Simulation summary

Formula; Symmetry; Case; lab value; Functional; Remark; Calculated band gap [eV]
Pd2CuBi; P-6m2, hexagonal; -; -; PBEsol; -; 0.00
antifluorite dirhodium phosphide; -; -; band gap 0 eV (C1, a metal, no gap); PBE+SOC; -; 0.00
HfMn6Ge6; P6/mmm, hexagonal; -; -; PBEsol; -; 0.00
Nb3MoRu5Co3; Pmm2; -; -; WC; -; 0.00
Ga3V3N8; P-6, hexagonal; uniaxial [11-20] strain of -1.6%; -; revPBE; doubtful: the gap is so narrow that the bands may be crossed or inverted; 0.05
Ag2TaNbO6; R3; +2% biaxial strain in the (0001) plane, other dimensions held; -; HSE06@PBE; -; 3.80
La2ScAlO6; I4/m, tetragonal; -; -; PBE; -; 3.57
Zn4SeTe3; I-42m, tetragonal; -; -; PBEsol; -; 1.16
Sb2Te3 (antimony telluride); R-3m, rhombohedral; -; band gap 0.3 eV (tetradymite, 298 K); optB88-vdW; -; 0.00
corundum-type indium oxide; R-3c, rhombohedral; -; band gap 3.0 eV (corundum type, approximate); HSE06@PBE; -; 2.46
WS2 (tungsten disulfide); -; two-dimensional (2D) nanosheet, ε_biax = +0.8% in plane; -; GLLB-SC; -; 2.15
Ba3SrTa2O9; P-3m1, trigonal; +1.6% biaxial strain in (11-20), no Poisson relaxation; -; HSEsol; -; 4.94